Simulation summary

HSE06 on r²SCAN geometries run on InGaZnO4 in the amorphous state, O atom (bonded to 2 In and 2 Zn; 3.37 Å from the defect) at interstitial H (charge +1; as a hydroxyl; nearest metals Zn at 2.4 Å, Zn at 2.5 Å, Zn at 2.5 Å, In at 2.7 Å and Ga at 2.9 Å) (remark: such values missed their lab check; a learned potential made the glass) finished: electric quadrupole coupling constant C_Q of the O-17 nucleus = 1.23 MHz